Simulation summary

crystal	space group	case	functional	superconducting temperature by anisotropic Eliashberg theory in r2SCAN, with any correction for spin-orbit coupling [K]
ScTi4C5	I4/m	spin-orbit: if heavy	anisotropic Eliashberg theory in r²SCAN	0.0